## CaSc<sub>2</sub>Ga<sub>6</sub> (P6/mmm, no. 191)
r2SCAN meta-GGA results
L* value: 80
CIELAB red-green coordinate a*: 1
CIE b*: 0.00
chroma C*: 1

## SrMgIn<sub>11</sub> (C2/m, no. 12)
r2SCAN meta-GGA results
principal EFG component V<sub>zz</sub> at the Sr site: 2.09 ×10²¹ V/m²
strontium electric field gradient (EFG) asymmetry parameter: 0.36
absolute value of the nuclear quadrupole coupling constant of strontium: 15.4 MHz
highest NQR transition frequency for Sr: 2.55 MHz
principal EFG component V<sub>zz</sub> at the Mg site: 0.69 ×10²¹ V/m²
magnesium electric field gradient (EFG) asymmetry parameter: 0.39

## Li<sub>2</sub>Mn<sub>5</sub>O<sub>10</sub> (P-1, no. 2)
r2SCAN+U results
shortest Mn–O bond length: 1.81 angstrom
shortest Li–O bond length: 1.90 angstrom

## Li<sub>2</sub>MgSiSe<sub>4</sub> (Pmn2<sub>1</sub>, no. 31)
r2SCAN meta-GGA results
Si 3p orbital occupancy per atom: 2.2
Se 4p orbital occupancy per atom: 5.0
centre of gravity of the occupied Se 4p states with respect to the top of the valence band: -1.73 eV